Simulation summary

* CdSnO3 (space group R3c), neutral Sn_Cd, cell size N_atoms = 40: LDA theoretical gap between filled and empty levels 0.462 eV
* Cs5Br3I2 (space group C2/m), neutral F interstitial, 30-atom cell, from the pure elements: vdW-DF2 (remark: doubtful: it includes the strain energy of another functional's geometry) formation energy -1.55 eV
* TiAuZnGa (space group Pmmm), neutral Zn_Ga, 32-atom host supercell, chemical potentials taken from the elemental phases: HSE06 (remark: doubtful: it includes the strain energy of another functional's geometry) formation energy 0.62 eV
* KHBr2 (space group I4/mcm), (100) surface, 7.3 Å film: SCAN electron affinity 1.80 eV
* MgAgZn2 (space group I-4m2), neutral V_Zn (site 1 of 2), 32-atom host supercell, chemical potentials taken from the elemental phases: HSE06 (remark: doubtful: it includes the strain energy of another functional's geometry) formation energy 0.76 eV
* HfFe5 (space group F-43m), Ni substituting for Fe (16-fold site), 1 in 20: r²SCAN lattice constant a 6.830 Å, mean distance from the doped site to its 16 nearest neighbours 2.868 Å, change in volume per atom -0.387 %
* InAu5Sb2 (space group P21/m), Pb_In, site fraction 1/4: PBEsol density of states within about 0.4 eV of the Fermi level 0.362 states/eV per atom
* TlHfS2F (space group P21/m), (010) surface, 3.6 Å film: r²SCAN electron affinity 3.99 eV